Crystal	Symmetry	Case	Functional	Volume [Å³/atom]
NbW2Mo4	#12	-	SOGGA	16
NaCaHfNbO6	F-43m	-	DFT (PBEsol)	13
BaAuAg	#12	-	DFT (PBEsol)	27
Sc2C	#164	at 8 gigapascals	PET-OMAD-S (machine-learned potential)	16